AgScSnSe4 in Imma, (211) surface by r2SCAN → surface energy 0.40 J/m2